Within transition-state theory on HSE06-D3(BJ)//r²SCAN+rVV10, MoCl5 adsorbed on a full inhibitor layer of aniline (bound by aniline + OH* → C6H6N* + H2O; 4.6 per nm²) on hydroxylated (-111) surface of monoclinic HfO$_2$ with terminal and bridging OH coverages of 2.3 and 2.3 nm⁻², respectively (10 Pa gas pressure, 1.31 nm² cell) (remark: not checked against measurements; with estimated vibrations) is found to have a log10 of the equilibrium fractional coverage by the intact molecule at 400 °C, ignoring reactions of -8.6.

H2 adsorbed on a full inhibitor layer of thiophene (bound by thiophene → C4H3S* + ½ H2; 3.9 per nm²) on bare TiN(100) surface (10 Pa gas pressure, 1.78 nm² cell) was studied in transition-state theory on rev-vdW-DF2//r²SCAN+rVV10 (remark: r2SCAN+rVV10 missed its lab check on layers' densities and losses), where its log10 of the equilibrium fractional coverage by the intact molecule at 250 °C, ignoring reactions equals -8.7.

Within transition-state theory on r²SCAN+rVV10, HfCl4 adsorbed on a full inhibitor layer of butylsilane (bound by SiH3(nBu) → SiC4H10* + H2; 6.3 per nm²), less one molecule per cell, on bare Ru(0001) (1.57 nm² cell, gas at 10 Pa) (remark: not checked against measurements; the reference layer relaxed to a lower form; with estimated vibrations) is found to have a log10 of the equilibrium fractional coverage by the intact molecule at 250 °C, ignoring reactions of -9.8.

H2 adsorbed on methylated amorphous SiO2 (a model of SiOCH), with 2.8 Si-CH3 and 1.4 OH per nm², carrying the product of O-H* + CoCp2 → O-Co(C5H5)* + CpH (10 Pa gas pressure, 1.45 nm² cell) was studied in transition-state theory on r²SCAN+rVV10 (remark: not checked against measurements; one patch of a glass that a learned potential made; the precursor's own reaction is doubtful; the slab may have a lower form), where its log10 of the equilibrium fractional coverage by the intact molecule at 250 °C, ignoring reactions equals -8.4.